The reaction ZnEt2 → C4H9Zn* + H* (by C-H scission; ZnEt2 = diethylzinc) on bare Mo(110) (1.12 nm² cell, gas at 10 Pa) was studied in transition-state theory on rev-vdW-DF2//r2SCAN+rVV10 (remark: this method missed its lab check on sticking probabilities; other bonds change too; with estimated vibrations), where its log10 of the reverse rate constant in s⁻¹ (250 °C) equals 0.1.

Within transition-state theory on HSE06-D3(BJ)//r2SCAN+rVV10, the reaction O-H* + Hf(OtBu)4 → O-Hf(OtBu)3* + tBuOH (Hf(OtBu)4 = tetrakis(tert-butoxo)hafnium) at a full inhibitor layer of bis(dimethylamino)dimethylsilane (bound by SiMe2(NMe2)2 + H* → SiC4H12N* + C2H7N; 2.1 per nm²), less one molecule per cell, on amorphous SiO2 with 4.1 OH/nm² (1.45 nm² supercell, gas pressure 10 Pa) (remark: not checked against measurements; one patch of a glass that a learned potential made; the reference layer relaxed to a lower form; the slab has a lower form; with estimated vibrations) is found to have a log10 of the reverse rate constant in s⁻¹ (250 °C) of 9.4 and a log10 of the reaction probability per collision (250 °C) of -5.1.

Within transition-state theory on r2SCAN+rVV10, the reaction Hf(NMe2)4 → C8H23HfN4* + H* (by C-H scission; Hf(NMe2)4 = tetrakis(dimethylamido)hafnium) at a full inhibitor layer of pivalic acid (bound by tBuCOOH → C5H9O2* + ½ H2; 3.4 per nm²), less one molecule per cell, on bare Cu(111) (1.48 nm² cell, gas at 10 Pa) (remark: not checked against measurements; no path to this product was searched; the inhibitors move aside, over an unknown barrier; with estimated vibrations) is found to have a log10 of the reverse rate constant in s⁻¹ (250 °C) of 0.5.

The reaction Mo(NtBu)2(NMe2)2 → Mo(NtBu)2(NMe2)* + NMe2* (Mo(NtBu)2(NMe2)2 = bis(tert-butylimido)bis(dimethylamido)molybdenum) at a full inhibitor layer of bis(dimethylamino)dimethylsilane (bound by SiMe2(NMe2)2 → SiC4H12N* + C2H6N*; 1.3 per nm²), less one molecule per cell, on W (110), bare (1.48 nm² supercell, gas pressure 10 Pa) was studied in transition-state theory on optB88-vdW//r2SCAN+rVV10 (remark: not checked against measurements; an unconfirmed saddle; the inhibitors move aside, over an unknown barrier; with estimated vibrations), where its log10 of the reverse rate constant in s⁻¹ (250 °C) equals 7.4 and its log10 of the reaction probability per collision (250 °C) equals 0.0.

The reaction RuCpEt(CO)2 → C9H9O2Ru* + H* (by C-H scission; RuCpEt(CO)2 = dicarbonyl(cyclopentadienyl)(ethyl)ruthenium) at a full inhibitor layer of acetic acid (bound by AcOH → C2H3O2* + ½ H2; 7.6 per nm²), less one molecule per cell, on Ru (0001), bare (1.57 nm² supercell, gas pressure 10 Pa) was studied in transition-state theory on rev-vdW-DF2//r2SCAN+rVV10 (remark: not checked against measurements; a product has no bond to the surface, and might desorb; other bonds change too; with estimated vibrations), where its log10 of the reverse rate constant in s⁻¹ (250 °C) equals 10.7.

Within transition-state theory on ωB97M-V//r2SCAN+rVV10, the reaction [C2H5O]* + HfCl4 → Cl* + [C2H5O]HfCl3 at a full inhibitor layer of ethanol (bound by EtOH + OH* → C2H5O* + H2O; 4.7 per nm²) on amorphous Ta2O5 with 4.7 OH/nm² (1.27 nm² supercell, gas pressure 10 Pa) (remark: not checked against measurements; from a constrained structure, not a true saddle; in the adsorbed product the ligand only bridges to the surface; one patch of a glass that a learned potential made; the products lie above the transition state; the slab has a lower form; the top may be a constrained point on the way into the layer; with estimated vibrations) is found to have a log10 of the reverse rate constant in s⁻¹ (250 °C) of 2.9.

Within transition-state theory on rev-vdW-DF2//r2SCAN+rVV10, the reaction Ru(EtCp)2 → C14H17Ru* + H* (by C-H scission, on the surface's metal atoms; Ru(EtCp)2 = bis(ethylcyclopentadienyl)ruthenium) at a full inhibitor layer of hexamethyldisilazane (bound by SiMe3(NHSiMe3) → Si2C6H18N* + ½ H2; 1.7 per nm²), less one molecule per cell, on pristine TiN(100) (1.78 nm² supercell, gas pressure 10 Pa) (remark: not checked against measurements; from a constrained structure, not a true saddle; its electronic state is in doubt; other bonds change too; with estimated vibrations) is found to have a log10 of the reverse rate constant in s⁻¹ (250 °C) of 13.0.

Within transition-state theory on HSE06-D3(BJ)//r2SCAN+rVV10, the reaction O-H* + MoOCl4 → O-MoOCl3* + HCl at a full inhibitor layer of bis(dimethylamino)dimethylsilane (bound by SiMe2(NMe2)2 + H* → SiC4H12N* + C2H7N; 1.8 per nm²), less one molecule per cell, on amorphous Al2O3 with 7.2 OH per nm² (1.11 nm² cell, gas at 10 Pa) (remark: not checked against measurements; one patch of a glass that a learned potential made; other bonds change too; the slab has a lower form; with estimated vibrations) is found to have a log10 of the reverse rate constant in s⁻¹ (400 °C) of 5.6, a Arrhenius activation energy of desorption of the gaseous product (400 °C) of 0.24 eV and a log10 of the rate constant of desorption of the gaseous product in s⁻¹ (400 °C) of 12.4.

Within transition-state theory on r2SCAN+rVV10, the reaction O-H* + HfI4 → O-HfI3* + HI on β-Si3N4(0001) with 6.0 OH/nm² and 6.0 NH/nm² (1.50 nm² supercell, gas pressure 10 Pa) (remark: this method missed its lab check on sticking probabilities; a lower path may exist; the slab has a lower form) is found to have a log10 of the reverse rate constant in s⁻¹ (250 °C) of 3.7 and a log10 of the reaction probability per collision (250 °C) of -5.6.

Within transition-state theory on HSE06-D3(BJ)//r2SCAN+rVV10, the reaction [C4H4N]* + HfCl4 → Cl* + [C4H4N]HfCl3 at a full inhibitor layer of pyrrole (bound by pyrrole + OH* → C4H4N* + H2O; 3.3 per nm²), less one molecule per cell, on amorphous HfO2 with 6.7 OH/nm² (1.19 nm² supercell, gas pressure 10 Pa) (remark: not checked against measurements; from a constrained structure, not a true saddle; in the adsorbed product the ligand only bridges to the surface; one patch of a glass that a learned potential made; the products lie above the transition state; with estimated vibrations) is found to have a log10 of the reverse rate constant in s⁻¹ (250 °C) of 11.4.

The reaction [C4H10O3P]H* + MoO2Cl2 → [C4H10O3P]MoO2Cl* + HCl at a full inhibitor layer of butylphosphonic acid (bound by BuPO3H2 + OH* → PC4H10O3* + H2O; 4.5 per nm²) on hydroxylated m-ZrO2(-111) surface (4.5 bridging OH/nm²) (1.33 nm² supercell, gas pressure 10 Pa) was studied in transition-state theory on ωB97M-V//r2SCAN+rVV10 (remark: not checked against measurements; a chelated product may be lower; an unconfirmed saddle; the reference layer relaxed to a lower form; with estimated vibrations), where its log10 of the reverse rate constant in s⁻¹ (400 °C) equals 8.3.

The reaction HfCl4 → HfCl3* + Cl* on OH-terminated wz-CoO(0001), 5.7 bridge-bonded OH per nm², a model for cobalt's native oxide (1.40 nm² supercell, gas pressure 10 Pa) was studied in transition-state theory on r2SCAN+rVV10 (remark: this method missed its lab check on sticking probabilities), where its log10 of the reverse rate constant in s⁻¹ (250 °C) equals 3.9 and its log10 of the reaction probability per collision (250 °C) equals 0.0.

Within transition-state theory on r2SCAN+rVV10, the reaction HfCl4 → HfCl3* + Cl* on clean C54-TiSi2(001) (1.57 nm² supercell, gas pressure 10 Pa) (remark: this method missed its lab check on sticking probabilities; an unconfirmed saddle; other bonds change too; the product is barely a minimum; the saddle may be that of another motion; the slab has a lower form; with estimated vibrations) is found to have a log10 of the reverse rate constant in s⁻¹ (250 °C) of 12.6.